DFT results

compound	space group	case	method	result	measured
NiAs-type NiBi	P63/mmc	+1.6% (11-20) biaxial strain	DFT (PBEsol)	strain along the (11-20) plane normal -1.739 %	-
ordered Mg0.5Cd0.5Cl2	-	isolated sheet, with the lattice vectors of MgZnCl4	HSE06 hybrid DFT	E_vac − E_VBM 8.7 eV	-
ordered Ga0.5Al0.5Sb	Pmc21	shear strain of +3.6% between the [100] and [010] directions	MACE-MPA-0 (machine-learned potential)	frequency of the lowest Γ-point optical mode (negative values denote imaginary frequencies) 44.31 1/cm	-
ZB InP	-	-	DFT (PBEsol)	computed E_gap 0.6 eV	band gap 1.35 eV (cubic (-43m))
CuNi2O4	Fd-3m	-	AM05	largest atomic spin magnetic moment 0.001 μB	-
GeSn2N4	R3m	-	SevenNet-0 (machine-learned potential)	elastic stiffness coefficient c44 64.46 GPa; Poisson's ratio from the Hill-averaged bulk and shear moduli 0.298; estimated Vickers hardness (empirical correlation) 11.30 GPa; longitudinal wave velocity of the polycrystalline aggregate 6.148 km s⁻¹; transverse acoustic velocity v_T in polycrystalline form 3.296 km s⁻¹; Θ_D (elastic) 470.9 K	-
Ba2Ag2PBi	P-6m2	-	SevenNet-0 (machine-learned potential)	bulk modulus B 39 GPa	-
W3MoGeSi7	Amm2	-	r2SCAN meta-GGA	cell volume per atom 14 Å³ per atom	-
HgZnSiSe2S2	P-4	-1.5% (110) biaxial strain	MACE-MPA-0 (machine-learned potential)	strain energy E_s 2.510 meV atom⁻¹; mean in-plane stress σ_∥ (positive = tensile) -1.106 GPa	-
rock-salt SiC	Fm-3m	-	r²SCAN+rVV10	average DOS within approximately ±0.2 eV of the Fermi level 0.116 states/eV per atom	-
InCuH2O2	P-4m2	on the lattice of NaCuH2O2	DFT (PBE)	mean nearest-neighbour distance 1.408 Å; average distance from the In site to its 4 nearest neighbors 2.251 Å	-
TlBi2	P6/mmm	-	DFT (PBEsol)	ρ_0λ along c 8.177 10⁻¹⁶ Ω m²	-